Formula; Space group; Method; Remark; Mixing energy relative to Sb and Ge in the R-3m structure [meV atom⁻¹]
Ge7Sb; R3m; LDA (VWN); doubtful: it includes the strain energy of another functional's geometry; 45.68